Calculated properties

Calculations on Ru3Ga in #225 (on the lattice of Fe3Ga) with LDA yield an electronic DOS in a window of about ±0.2 eV centered on the Fermi energy of 0.993 states/eV per atom and an average Fermi velocity of 2.453 10⁵ m/s.

Calculations on GaAl4P2As3 in #119 (+0.75% uniaxial strain along [110]) with GFN1-xTB (tight binding) yield a strain energy of 0.218 meV/atom and an applied uniaxial stress (σ > 0 for tension) of 0.438 GPa.

Calculations on Ti2HfMoC4 in #10 (on the lattice of Ti2WMoC4) with r²SCAN yield an electron-phonon coupling constant λ of 0.802 and an electronic mean free path ℓ at 300 K of 4.039 nm.

With SevenNet-l3i5 (machine-learned potential), we obtain for TbRu2B2 in #139 (remark: without LO-TO splitting) a highest Γ-point phonon frequency of 487 cm-1.